Simulation summary

Nb-Rh compound NbRh2 [Pnma, no. 62] / DFT-r2SCAN / interband imaginary permittivity ε″ at 0.5 eV 85 / interband imaginary permittivity ε″ at 0.75 eV 68 / interband imaginary permittivity ε″ at 1 eV 49 / interband imaginary permittivity ε″ at 1.25 eV 42 / interband imaginary permittivity ε″ at 1.5 eV 40 / interband imaginary permittivity ε″ at 2 eV 33
Ca-Rh-Au-Ga compound Ca2RhAu3Ga4 [P-4m2, no. 115] / DFT-r2SCAN / interband imaginary permittivity ε″ at 0.5 eV 63 / interband imaginary permittivity ε″ at 0.75 eV 54 / interband imaginary permittivity ε″ at 1 eV 53 / interband imaginary permittivity ε″ at 1.25 eV 33 / interband imaginary permittivity ε″ at 1.5 eV 26 / interband imaginary permittivity ε″ at 2 eV 17
MgCu4Sn-type LaMgNi4 / DFT-r2SCAN / interband imaginary permittivity ε″ at 3 eV 11 / interband imaginary permittivity ε″ at 5 eV 10
SnTaSe2 [C2] / DFT-r2SCAN / interband imaginary permittivity ε″ at 0.5 eV 53 / interband imaginary permittivity ε″ at 0.75 eV 43 / interband imaginary permittivity ε″ at 1 eV 25 / interband imaginary permittivity ε″ at 1.25 eV 17 / interband imaginary permittivity ε″ at 1.5 eV 14 / interband imaginary permittivity ε″ at 2 eV 10
Sc2Mn3Ru [P63/mmc] / DFT-r2SCAN / interband imaginary permittivity ε″ at 3 eV 17 / interband imaginary permittivity ε″ at 5 eV 8.2
Ti-Pd-Au compound TiPd2Au2 [P21/m, no. 11] / DFT-r2SCAN / interband imaginary permittivity ε″ at 0.5 eV 76 / interband imaginary permittivity ε″ at 0.75 eV 43 / interband imaginary permittivity ε″ at 1 eV 26 / interband imaginary permittivity ε″ at 1.25 eV 27 / interband imaginary permittivity ε″ at 1.5 eV 27 / interband imaginary permittivity ε″ at 2 eV 26
Cr-Ni-Rh compound CrNiRh6 [P4/mmm, no. 123] / DFT-r2SCAN / interband imaginary permittivity ε″ at 3 eV 17 / interband imaginary permittivity ε″ at 5 eV 4.8
Ba-Pd-Zn compound Ba3Pd3Zn2 [Cmcm, no. 63] / DFT-r2SCAN / interband imaginary permittivity ε″ at 3 eV 11 / interband imaginary permittivity ε″ at 5 eV 3.4